First-principles data

We ran r²SCAN on a VMoC(01-11) slab (space group P3m1) (top layer Mo, then C and, on the other side, top layer V, then C) and found that its average surface formation energy is 2.36 J m-2 and its mean tensile surface stress averaged over in-plane directions is 1.9 N/m.
We ran r2SCAN+rVV10 on an ordered HgGeAs1.5P0.5(001) slab (space group C2) (top layer half a layer of As, then Hg) and found that its average surface formation energy is 0.66 J m-2 and its mean tensile surface stress averaged over in-plane directions is 1.7 N/m.